Formula, Space group, Case, Functional, Result, measured
Mg₂CdI₆, #12, P = 8 GPa, DSH, computed Eg^dir 3.745 eV, -
C₂₄H₁₂Cl₆, #2, -, HSE06+D3(BJ), computed Eg^dir 2.158 eV, -
SnCd₃STe₃, #156, "+1.6% (112̄0) biaxial strain, out-of-plane dimension fixed", DFT-HSE06, computed Eg^dir 1.788 eV; energy difference ΔE with respect to the unstrained lattice 3.398 meV/atom; average in-plane stress (σxx + σyy)/2 (tensile > 0) 1.135 GPa, -
ordered Cd₀.₂₅Mg₀.₇₅S, #121, -, DFT-HSE06, computed Eg^dir 3.827 eV, -
Pb2Cd2S3Te, P4mm, -, HLE17, computed Eg^dir 1.476 eV, -
ordered Cd₀.₇₅Hg₀.₂₅Se, #160, -, GW (G0W0@r2SCAN), computed Eg^dir 0.802 eV, -
Th3P4-type Hf₃N₄, -, +1.5% (110) biaxial strain, DD-r2SCANH+SOC, computed Eg^dir 1.828 eV, "unstrained Hf3N4 (cubic (c-Hf3N4), I-43d): band gap 1.8 eV"
CsKNaSb, #164, -, DFT-HSE06, computed Eg^dir 1.088 eV, -